First-principles data

r2SCAN-D4//ωB97X-D3(BJ) gives the gas-phase oxidative addition Rh(EtCp)(CO) + GeH4 → RhH(EtCp)(GeH3)(CO) (remark: the same calculation in ωB97M-V missed its lab check on transition metals' reaction enthalpies) a Δ$_{r}$H(298 K) of -219.1 kJ/mol. PW6B95-D3(BJ)//ωB97X-D3(BJ) gives the gas-phase oxidative addition PtCl2(CO) + GeH4 → PtH(GeH3)Cl2(CO) (remark: the same calculation in ωB97M-V missed its lab check on transition metals' reaction enthalpies; a species has a lower, rearranged form; the bond is only partly broken in the product) a Δ$_{r}$H(298 K) of -116.4 kJ/mol. ωB97M-V//ωB97X-D3(BJ) predicts that the gas-phase abstraction Ti(CH3)2Cp2 + NH2 → Ti(CH2)(CH3)Cp2 + NH3 (remark: this method missed its lab check on transition metals' reaction enthalpies) has a Δ$_{r}$H(298 K) of -42.5 kJ/mol, a Δ$_{r}$G(100 °C, 1 bar) of -44.7 kJ/mol, a Δ$_{r}$G(200 °C, 1 bar) of -45.3 kJ/mol, a Δ$_{r}$G(300 °C, 1 bar) of -46.0 kJ/mol and a Δ$_{r}$G(400 °C, 1 bar) of -46.6 kJ/mol. r2SCAN-D4//ωB97X-D3(BJ) gives the gas-phase abstraction Rh(C2H4)2(acac) + NH2 → Rh(CH3C(O)CHC(CH2)O)(C2H4)2 + NH3 (acac: acetylacetonate) (remark: the same calculation in ωB97M-V missed its lab check on transition metals' reaction enthalpies) a Δ$_{r}$H(298 K) of -58.7 kJ/mol. ωB97M-V//ωB97X-D3(BJ) gives the gas-phase abstraction Ir(Me-amd)(CO)2 + O → Ir(CH3NC(CH2)NCH3)(CO)2 + OH (Me-amd: N,N'-dimethylacetamidinate) (remark: this method missed its lab check on transition metals' reaction enthalpies) a Δ$_{r}$H(298 K) of -26.9 kJ/mol, a Δ$_{r}$G(100 °C, 1 bar) of -34.9 kJ/mol, a Δ$_{r}$G(200 °C, 1 bar) of -37.7 kJ/mol, a Δ$_{r}$G(300 °C, 1 bar) of -40.6 kJ/mol and a Δ$_{r}$G(400 °C, 1 bar) of -43.8 kJ/mol. PW6B95-D3(BJ)//ωB97X-D3(BJ) gives the gas-phase ligand exchange MoBr4 + SiH2Cl2 → MoHBr3 + SiHBrCl2 (remark: not checked against measurements) a Δ$_{r}$H(298 K) of 37.1 kJ/mol. ωB97M-V//ωB97X-D3(BJ) predicts that the gas-phase proton-transfer reaction SiClF$_{2}$CH$_{3}$ + HF → SiClF$_{3}$ + CH$_{4}$ has a Δ$_{r}$H(298 K) of -126.5 kJ/mol, a Δ$_{r}$G(100 °C, 1 bar) of -120.8 kJ/mol, a Δ$_{r}$G(200 °C, 1 bar) of -119.0 kJ/mol, a Δ$_{r}$G(300 °C, 1 bar) of -117.0 kJ/mol and a Δ$_{r}$G(400 °C, 1 bar) of -114.8 kJ/mol. r2SCAN-D4//ωB97X-D3(BJ) gives the gas-phase ligand exchange HfF4 + GeH4 → HfHF3 + GeH3F (remark: not checked against measurements) a Δ$_{r}$H(298 K) of 167.6 kJ/mol. PW6B95-D3(BJ)//ωB97X-D3(BJ) gives the gas-phase ligand exchange Rh(Me-amd)(CO)2 + Zn(C2H5)2 → Rh(C2H5)(CO)2 + Zn(Me-amd)(C2H5) (Me-amd: N,N'-dimethylacetamidinate) (remark: not checked against measurements) a Δ$_{r}$H(298 K) of 15.1 kJ/mol. PW6B95-D3(BJ)//ωB97X-D3(BJ) predicts that the gas-phase oxidative addition Pt(CH3)2(cod) + SiH2Cl2 → Pt(SiH2Cl)(CH3)2(cod)Cl (cod: 1,5-cyclooctadiene) (remark: the same calculation in ωB97M-V missed its lab check on transition metals' reaction enthalpies) has a Δ$_{r}$H(298 K) of 17.7 kJ/mol. ωB97M-V//ωB97X-D3(BJ) predicts that the gas-phase abstraction Al(CH3CH(CH3)O)(CH3)2 + O → Al(CH3C(CH3)O)(CH3)2 + OH has a Δ$_{r}$H(298 K) of -44.1 kJ/mol, a Δ$_{r}$G(100 °C, 1 bar) of -54.9 kJ/mol, a Δ$_{r}$G(200 °C, 1 bar) of -58.1 kJ/mol, a Δ$_{r}$G(300 °C, 1 bar) of -61.4 kJ/mol and a Δ$_{r}$G(400 °C, 1 bar) of -64.8 kJ/mol. CCSD(T)//ωB97X-D3(BJ) gives the gas-phase ligand exchange AlH(CH3)Cl + SiH4 → AlH2Cl + SiH3CH3 (remark: not checked against measurements) a Δ$_{r}$H(298 K) of 8.8 kJ/mol. PBE0-D3(BJ)//ωB97X-D3(BJ) gives the gas-phase protolysis YCl3 + HCOOH → Y(HCOO)Cl2 + HCl (remark: the same calculation in ωB97M-V missed its lab check on transition metals' reaction enthalpies) a Δ$_{r}$H(298 K) of -46.1 kJ/mol. r2SCAN-D4//ωB97X-D3(BJ) predicts that the vapor-phase exchange reaction of Ta(CH$_{3}$O)$_{5}$ with SiH$_{3}$N(CH$_{3}$)$_{2}$ yielding Ta(N(CH$_{3}$)$_{2}$)(CH$_{3}$O)$_{4}$ and SiH$_{3}$OCH$_{3}$ (remark: not checked against measurements) has a Δ$_{r}$H(298 K) of 8.4 kJ/mol. ωB97M-V//ωB97X-D3(BJ) predicts that gas-phase abstraction from SnCl$_{2}$ by CH$_{3}$ to form SnCl and CH$_{3}$Cl has a Δ$_{r}$H(298 K) of 41.1 kJ/mol, a Δ$_{r}$G(100 °C, 1 bar) of 45.9 kJ/mol, a Δ$_{r}$G(200 °C, 1 bar) of 47.5 kJ/mol, a Δ$_{r}$G(300 °C, 1 bar) of 49.4 kJ/mol and a Δ$_{r}$G(400 °C, 1 bar) of 51.5 kJ/mol. PW6B95-D3(BJ)//ωB97X-D3(BJ) predicts that the vapor-phase conversion of Ti(CH$_{3}$)Cl$_{3}$ and AlH(CH$_{3}$)$_{2}$ into TiHCl$_{3}$ and Al(CH$_{3}$)$_{3}$ by exchange of ligands (remark: not checked against measurements) has a Δ$_{r}$H(298 K) of 18.3 kJ/mol. ωB97M-V//ωB97X-D3(BJ) gives the gas-phase abstraction Rh(MeCp)(chd) + OH → Rh(cyclo[C(CH2)CHCHCHCH])(chd) + H2O (chd: 1,3-cyclohexadiene) (remark: this method missed its lab check on transition metals' reaction enthalpies) a Δ$_{r}$H(298 K) of -105.6 kJ/mol, a Δ$_{r}$G(100 °C, 1 bar) of -108.4 kJ/mol, a Δ$_{r}$G(200 °C, 1 bar) of -109.2 kJ/mol, a Δ$_{r}$G(300 °C, 1 bar) of -110.1 kJ/mol and a Δ$_{r}$G(400 °C, 1 bar) of -111.0 kJ/mol. ωB97M-V//ωB97X-D3(BJ) gives the gas-phase protolysis Co(EtCp)2 + N2H4 → Co(NH2NH)(EtCp) + EtCpH (EtCpH: 1-ethylcyclopentadiene) (remark: this method missed its lab check on transition metals' reaction enthalpies) a Δ$_{r}$H(298 K) of 103.0 kJ/mol, a Δ$_{r}$G(100 °C, 1 bar) of 91.0 kJ/mol, a Δ$_{r}$G(200 °C, 1 bar) of 88.3 kJ/mol, a Δ$_{r}$G(300 °C, 1 bar) of 85.7 kJ/mol and a Δ$_{r}$G(400 °C, 1 bar) of 83.2 kJ/mol. PW6B95-D3(BJ)//ωB97X-D3(BJ) predicts that the gas-phase ligand exchange WH(O)F3 + AlH3 → WH2(O)F2 + AlH2F (remark: not checked against measurements) has a Δ$_{r}$H(298 K) of -71.0 kJ/mol. ωB97M-V//ωB97X-D3(BJ) predicts that the gas-phase oxidative addition Ir(hfac)(CO)2 + Si2H6 → Ir(SiH3)2(hfac)(CO)2 (hfac: hexafluoroacetylacetonate) (remark: this method missed its lab check on transition metals' reaction enthalpies) has a Δ$_{r}$H(298 K) of -85.7 kJ/mol, a Δ$_{r}$G(100 °C, 1 bar) of -25.1 kJ/mol, a Δ$_{r}$G(200 °C, 1 bar) of -8.1 kJ/mol, a Δ$_{r}$G(300 °C, 1 bar) of 8.8 kJ/mol and a Δ$_{r}$G(400 °C, 1 bar) of 25.6 kJ/mol. r2SCAN-D4//ωB97X-D3(BJ) gives the gas-phase proton-transfer reaction MoCl$_{5}$ + HBr → MoBrCl$_{4}$ + HCl (remark: the same calculation in ωB97M-V missed its lab check on transition metals' reaction enthalpies) a Δ$_{r}$H(298 K) of -5.7 kJ/mol. PBE0-D3(BJ)//ωB97X-D3(BJ) gives the B(CH$_{3}$)$_{3}$ + SiH$_{3}$N(CH$_{3}$)$_{2}$ → B(CH$_{3}$)$_{2}$(N(CH$_{3}$)$_{2}$) + SiH$_{3}$CH$_{3}$ ligand-transfer reaction in the gas phase (remark: not checked against measurements) a Δ$_{r}$H(298 K) of -81.4 kJ/mol. PW6B95-D3(BJ)//ωB97X-D3(BJ) predicts that the vapor-phase conversion of Ta(CH$_{3}$)$_{2}$Cl$_{3}$ and Al(CH$_{3}$)$_{3}$ into Ta(CH$_{3}$)$_{3}$Cl$_{2}$ and Al(CH$_{3}$)$_{2}$Cl by exchange of ligands (remark: not checked against measurements) has a Δ$_{r}$H(298 K) of -16.9 kJ/mol. PW6B95-D3(BJ)//ωB97X-D3(BJ) predicts that the gas-phase ligand exchange TiH3F + AlH3 → TiH4 + AlH2F (remark: not checked against measurements) has a Δ$_{r}$H(298 K) of 57.7 kJ/mol. r2SCAN-D4//ωB97X-D3(BJ) predicts that the ligand-exchange channel of the gas-phase RuCl₂(CO)₃ + SiH₃N(CH₃)₂ reaction leading to Ru(N(CH₃)₂)Cl(CO)₃ + SiH₃Cl (remark: not checked against measurements) has a Δ$_{r}$H(298 K) of -14.9 kJ/mol. ωB97M-V//ωB97X-D3(BJ) predicts that the vapor-phase conversion of RuCl₂(CO)₂ into RuH(SiHCl₂)Cl₂(CO)₂ via SiH₂Cl₂ oxidative addition (remark: this method missed its lab check on transition metals' reaction enthalpies; a species has a lower, rearranged form; a species has a lower isomer) has a Δ$_{r}$H(298 K) of -41.9 kJ/mol, a Δ$_{r}$G(100 °C, 1 bar) of 23.6 kJ/mol, a Δ$_{r}$G(200 °C, 1 bar) of 41.7 kJ/mol, a Δ$_{r}$G(300 °C, 1 bar) of 59.5 kJ/mol and a Δ$_{r}$G(400 °C, 1 bar) of 77.3 kJ/mol. CCSD(T)//ωB97X-D3(BJ) predicts that the gas-phase proton-transfer reaction SiHI$_{2}$OH + H$_{2}$O → SiI$_{2}$(OH)$_{2}$ + H$_{2}$ has a Δ$_{r}$H(298 K) of -96.1 kJ/mol. PBE0-D3(BJ)//ωB97X-D3(BJ) predicts that the vapor-phase conversion of Ti(C$_{2}$H$_{5}$)F$_{3}$ and Zn(C$_{2}$H$_{5}$)$_{2}$ into Ti(C$_{2}$H$_{5}$)$_{2}$F$_{2}$ and Zn(C$_{2}$H$_{5}$)F by exchange of ligands (remark: not checked against measurements) has a Δ$_{r}$H(298 K) of 90.2 kJ/mol. ωB97M-V//ωB97X-D3(BJ) gives the gas-phase proton-transfer reaction Ti(CH$_{3}$O)$_{3}$Cl + CH$_{3}$OH → Ti(CH$_{3}$O)$_{4}$ + HCl (remark: this method missed its lab check on transition metals' reaction enthalpies) a Δ$_{r}$H(298 K) of 31.7 kJ/mol, a Δ$_{r}$G(100 °C, 1 bar) of 36.4 kJ/mol, a Δ$_{r}$G(200 °C, 1 bar) of 38.3 kJ/mol, a Δ$_{r}$G(300 °C, 1 bar) of 40.2 kJ/mol and a Δ$_{r}$G(400 °C, 1 bar) of 42.2 kJ/mol. PW6B95-D3(BJ)//ωB97X-D3(BJ) gives the vapor-phase conversion of SiBr(CH$_{3}$)$_{3}$ and Al(CH$_{3}$)$_{3}$ into Si(CH$_{3}$)$_{4}$ and Al(CH$_{3}$)$_{2}$Br by exchange of ligands (remark: not checked against measurements) a Δ$_{r}$H(298 K) of -62.5 kJ/mol. PBE0-D3(BJ)//ωB97X-D3(BJ) predicts that the gas-phase proton-transfer reaction HfI$_{4}$ + PH$_{3}$ → Hf(PH$_{2}$)I$_{3}$ + HI (remark: the same calculation in ωB97M-V missed its lab check on transition metals' reaction enthalpies) has a Δ$_{r}$H(298 K) of 126.1 kJ/mol. ωB97M-V//ωB97X-D3(BJ) gives the homogeneous gas reaction in which Ru(CH$_{2}$CHCH$_{2}$)$_{2}$ oxidatively adds HCl to afford RuH(CH$_{2}$CHCH$_{2}$)$_{2}$Cl (remark: this method missed its lab check on transition metals' reaction enthalpies; a species has a lower, rearranged form) a Δ$_{r}$H(298 K) of -127.1 kJ/mol, a Δ$_{r}$G(100 °C, 1 bar) of -72.4 kJ/mol, a Δ$_{r}$G(200 °C, 1 bar) of -57.3 kJ/mol, a Δ$_{r}$G(300 °C, 1 bar) of -42.3 kJ/mol and a Δ$_{r}$G(400 °C, 1 bar) of -27.3 kJ/mol.